Calculated properties

1. Σ37 (610)[001] symmetric tilt grain boundary in diamond-cubic Si: DFT-HSE06 (remark: from thin grains and few k-points, so it can be tenths of an eV off) calculated band-gap energy 1.51 eV, highest occupied level vs. bulk VBM -0.23 eV, lowest empty level relative to the bulk CBM 0.14 eV